{"formula": "CHCHCHCHCCH2C* + O* -> CHCCHCHCCH2C* + OH* on Ir (100)", "xc": "RPBE//rev-vdW-DF2", "activation barrier from reactants adsorbed at infinite separation [eV]": 1.37}
{"formula": "RhCl(PF3)2* + H* → Rh(PF3)2* + HCl* on Rh(111) predosed to 5.1 H per nm²", "case": "periodic surface cell of 1.57 square nanometres", "xc": "r2SCAN+rVV10//rev-vdW-DF2", "remark": "the same calculation in rev-vdW-DF2 missed its lab check on clean surfaces' barriers; it may split as it lands; the barrier may be too low, as DFT didn't follow the whole path; DFT didn't follow the whole path; the slab's lower magnetic state isn't used", "activation barrier from reactants adsorbed at infinite separation [eV]": 1.82}
{"formula": "reaction Ru(PhEt)(chd)* + O* → Ru(cyclo[C(CH2CH2)CHCHCHCHCH])(chd)* + OH* on Ru(10-15) precovered with 5.9 O per nm²", "case": "1.69 nm² cell, PhEt: ethylbenzene, chd: 1,3-cyclohexadiene", "xc": "RPBE//rev-vdW-DF2", "remark": "a bond is so stretched that an adsorbate may be little more than its pieces; the layer rearranges into a higher form than its reference, and a lower one may exist; the barrier may be far too high, as the path may not begin at the reactant's lowest pose; the search may have missed a lower arrangement of the layer", "activation barrier from reactants adsorbed at infinite separation [eV]": 2.86}